First-principles data

According to HISS, regular indium-oxygen bond near the interface of amorphous Al2O3 on amorphous InGaZnO4 (3.3 Å into the amorphous InGaZnO4 from interface 2, total charge 0, reaction: In-O + NH3 → In-NH2 + H-O) (remark: one path at one site in one model; not checked against measurements) has an energy of the reaction-path starting point relative to the neutral site and NH3 at infinite separation of 0.24 eV, an apparent activation energy relative to the separated neutral site and gas-phase NH3 of 1.24 eV and a ΔEFS vs. neutral site + NH3(g) of 0.73 eV. According to r2SCAN+rVV10, an ordinary near-interfacial Si–Si bond in a SiO2-on-Si0.75Ge0.25(001) stack (Si0.75Ge0.25 strained to a∥ = a_Si) (1.6 Å into the Si0.75Ge0.25 from interface 1, total charge 0, reaction: Si-Si + NH3 → Si-NH2 + H-Si) (remark: one path at one site in one model; the start differs between HSE06 and r2SCAN; not checked against measurements) has an energy of the reaction-path starting point relative to the neutral site and NH3 at infinite separation of 0.09 eV. According to r²SCAN, an intact In–O bond close to the interface between amorphous SiO2 and the amorphous InGaZnO4 beneath it (model 2) (0.4 Å into the amorphous SiO2 from interface 1, total charge 0, reaction: In-O + NH3 → In-NH2 + H-O) (remark: one path at one site in one model; the bonds that change differ from those named; may include a change elsewhere in the stack; not checked against measurements) has an energy of the reaction-path starting point relative to the neutral site and NH3 at infinite separation of -0.58 eV, an apparent activation energy relative to the separated neutral site and gas-phase NH3 of 2.56 eV and a ΔEFS vs. neutral site + NH3(g) of 2.17 eV. According to RPBE, regular gallium-oxygen bond near the interface of amorphous Al2O3 on amorphous In3GaZn2O8 (0.4 Å into the amorphous Al2O3 from interface 1, total charge 0, reaction: Ga-O + NH3 → Ga-NH2 + H-O) (remark: one path at one site in one model; not checked against measurements) has an energy of the reaction-path starting point relative to the neutral site and NH3 at infinite separation of 1.32 eV.